K₂AcSbS₄ in P2/m, No. 10 / PBEsol / incompressibility: 40 GPa
ZrNi₂P₂ in I4/mmm, No. 139, +1% biaxial strain in the (100) plane / HSE06 / min. optical phonon freq. at Γ (imag. as negative): 144.5 cm^-1
Rb2HSeI in P21/m / PET-OMAD-S+D3(BJ) (machine-learned potential) (remark: doubtful: it relaxed to a cell whose proportions differ from the given one's by over 8%) / ΔHf: -1.14 eV per atom
SnSi₂Ge₄C in Pm, No. 6 / r2SCAN+SOC / ΔHf: 0.34 eV per atom